Calculated properties

1. N-for-O substitution in amorphous In-Zn oxide with 1 In to every 2 Zn, on an O site originally bonded to Zn (1.94 Å), In (2.17 Å), In (2.17 Å), Zn (2.32 Å), E_F at the CBM, referenced to ½N2 and ½O2: DD-PBE0 (remark: a learned potential made the glass; not checked against measurements, and a related check on crystals missed; a single hole may be bound too weakly; one site in one model) E_f (q = 0) 4.68 eV